{"compound": "trigonal K8 S9 Sb2", "space_group": "P-3m1", "method": "DFT-r2SCAN", "E_f [eV per atom]": -1.03}
{"compound": "monoclinic ScO(OH)·H2O", "space_group": "P21", "method": "DFT-r2SCAN", "E_f [eV per atom]": -2.04, "expt.": "Sc(OH)3 (Im-3): formation enthalpy -1363.6 kJ/mol (298 K)"}
{"compound": "cubic Be1 Li1 Ni2", "space_group": "Fm-3m", "method": "DFT-r2SCAN", "E_f [eV per atom]": -0.14}
{"compound": "monoclinic Na3 S3 Se1 V1", "space_group": "P21", "method": "r2SCAN+rVV10", "E_f [eV per atom]": -1.18}
{"compound": "ThRhPd2", "space_group": "P4/mmm", "method": "DFT-r2SCAN", "E_f [eV per atom]": -0.92}
{"compound": "YAgS2", "space_group": "I41md", "method": "DFT-HSE06", "E_f [eV per atom]": -1.51}
{"compound": "orthorhombic Hg1 I1 Lu1 S1", "space_group": "Pmmn", "method": "r2SCAN+D4", "E_f [eV per atom]": -1.46}
{"compound": "SrHBr", "space_group": "P4/nmm", "method": "DFT-r2SCAN", "E_f [eV per atom]": -1.61}